## a-InGaZnO4 (cooling rate 3 K/ps), O atom (bonded to 1 In, 1 Ga and 2 Zn; 2.88 Å from the defect) at an O vacancy holding one H (charge +1; as H on metal; the missing O was bonded to 1 Ga and 2 Zn; nearest metals Ga at 1.5 Å, Zn at 2.0 Å, Zn at 2.6 Å, Ga at 2.9 Å and Ga at 2.9 Å)
DFT-r2SCAN results
remark: such values missed their lab check; a learned potential made the glass; includes a lasting rearrangement of the glass
¹⁷O quadrupolar coupling constant C_Q: -1.53 MHz
quadrupole asymmetry parameter η: 0.12